Simulation summary

Crystal & Case & Theory & Remark & C_Q(¹⁷O) [MHz] \\
\hline
underdense amorphous InGaZnO₄ of density 4.75 g/cm³ & O atom (bonded to 3 In; 3.45 Å from the defect) at interstitial H (charge -1; as H on metal; nearest metals Ga at 1.6 Å, In at 2.2 Å, Zn at 3.5 Å, Zn at 3.8 Å and In at 4.0 Å) & LAK on r²SCAN geometries & such values missed their lab check; a learned potential made the glass; usually not the lowest form at this charge & 3.49 \\